- Cs2 Cu2 O4 Sn1 [C2]: r2SCAN volume 23 Å³ per atom